Computed values

| formula | symmetry | system | theory | remark | result |
|---|---|---|---|---|---|
| ZrTi2Al5 | I4/mmm | Ge substituting for Al (next to 8 Al and 4 Zr), 1 in 25 | DFT-r2SCAN | - | substitution energy 0.18 eV |
| (100) tetragonal CuFeSb surface | P4/nmm, no. 129 | slab thickness = 5.8 Å | DFT-r2SCAN | - | work function 4.47 eV |
| cubic In6Ga2PtO8 | Fm-3m, no. 225 | - | SevenNet-l3i5 (machine-learned potential) | - | formation energy -1.47 eV per atom |
| monoclinic InGaAl2NP3 | Cm, no. 8 | - | SOGGA11 | doubtful: it includes the strain energy of another functional's geometry | energy of mixing from In2Al2NP3 and Ga2Al2NP3 in the P3m1 structure -3.338 meV/atom |